crystal	symmetry	system	method	remark	result
Pt6Ge3Si	C2/m	Pd substituting for Pt (Pd_Pt) (next to 3 Ge, 5 Pt and 2 Si), 1 out of 18	r2SCAN	-	lattice constant a 12.34 Å; lattice constant b 3.349 Å; lattice constant c 7.655 Å; mean distance from the doped site to its 10 nearest neighbours 2.732 Å; change in volume per atom -0.137 %
PdF5	C2/c	-	r²SCAN+D3(BJ)	-	lattice constant a 9.260 Å; lattice constant b 4.826 Å; lattice constant c 7.028 Å
AuNi8	I4/mmm	Pd substituting for Ni (Pd_Ni) (next to 2 Au and 10 Ni), with 4.17% palladium	r2SCAN	-	lattice constant a 7.617 Å; lattice constant c 3.581 Å; mean distance from the doped site to its 12 nearest neighbours 2.585 Å; change in volume per atom 1.776 %
Mo5Ta4	I4/mmm	-	r2SCAN	-	lattice constant a 9.651 Å; lattice constant c 3.203 Å; density 13.40 g/cm³; mean distance to the nearest neighbour 2.746 Å; shortest distance between two atoms 2.743 Å
ZnHg3CdTe5	R3m	Sb substituting for Te (Sb_Te) (site 4 of 5), 1 out of 20	r2SCAN	-	lattice constant a 4.565 Å; lattice constant c 56.34 Å; mean distance from the doped site to its 4 nearest neighbours 2.665 Å; change in volume per atom -0.449 %
ZnMgSe2	Pmn21	Al substituting for Zn (Al_Zn), with 12.5% aluminum	r2SCAN	-	lattice constant a 4.136 Å; lattice constant b 8.264 Å; lattice constant c 5.825 Å; mean distance from the doped site to its 4 nearest neighbours 2.441 Å; change in volume per atom 1.698 %
orthorhombic CuGeO3	-	Sn substituting for Cu (Sn_Cu), 1 out of 6	r²SCAN+rVV10	not the ground state	lattice constant a 8.281 Å; lattice constant b 3.003 Å; lattice constant c 4.787 Å; mean distance from the doped site to its 4 nearest neighbours 2.005 Å; change in volume per atom 2.013 %
AgNCO	P21/m	Br substituting for C (Br_C), 1 out of 8	r²SCAN+rVV10	-	lattice constant a 3.384 Å; lattice constant b 6.081 Å; lattice constant c 5.553 Å; mean distance from the doped site to its 2 nearest neighbours 1.750 Å; change in volume per atom 1.675 %